Calculations on NiB4 in R-3m (-0.8% biaxial strain in the (0001) plane) with HSE yield a density of states N(E) averaged over approximately E$_F$ ± 0.2 eV of 0.098 states/eV per atom, a strain energy of 1.282 meV atom⁻¹ and a mean in-plane stress σ$_∥$ (positive = tensile) of -3.439 GPa.

With MS2, we obtain for NaBeSb in P4/nmm, No. 129 an electron band mass of 0.33 mₑ.

With rVV10, we obtain for C$_4$H$_{12}$Br$_4$FeP in F$\bar{4}$3m, No. 216 ((001) biaxial strain, ε = +2%) (remark: without LO-TO splitting) a top zone-centre optical mode of 3046 cm-1.

With r²SCAN, we obtain for Ta2Mo4C3 in C2/m (-0.8% biaxial strain in the (001) plane) a volume of 12.8 Å^3/atom.

With GGA-PBEsol, we obtain for AgGaTeS in I212121 (remark: doubtful) a hole eff. mass (directional harmonic avg.) of 0.169 mₑ.

Calculations on SnC$_2$N$_2$Se$_2$ in P$\bar{1}$, No. 2 (fixed SnC$_2$N$_2$S$_2$ cell) with HSE yield a calculated bandgap of 2.76 eV.

Calculations on NaAlSiO$_4$ in I$\bar{4}$, No. 82 with GGA-PBEsol yield a compression modulus of 57 GPa. Experiment gives NaAlSiO4 (calcium ferrite type, Pnma) a bulk modulus of 185 GPa (polycrystal, third-order Birch-Murnaghan fit, K' refined, diamond anvil cell XRD).

Calculations on Co2Pt3Ni2 in Cm with GGA-PBEsol yield a density of states N(E) averaged over approximately E$_F$ ± 0.2 eV of 1.234 states/eV per atom, a spin polarization near the Fermi level of -54.32 % and a largest local spin magnetic moment μ$_{spin}$ of 1.871 μB.